At the r2SCAN level, Mn2Hg2SeTe3 [Cm] shows a ΔEf of -0.41 eV atom⁻¹.
At the HSE06 level, As2 Bi3 Ca3 P1 S3 [Cm, monoclinic] shows a ΔEf of -0.98 eV atom⁻¹.
At the TM level, Ge1 Ir4 Si3 Zr4 [Pm, monoclinic] (remark: doubtful: it includes the strain energy of another functional's geometry) shows a ΔEf of -1.16 eV atom⁻¹.
According to vdW-DF-cx, Li3 Na1 S2 Se2 Zr1 [Cmm2, orthorhombic] has a ΔEf of -1.35 eV atom⁻¹.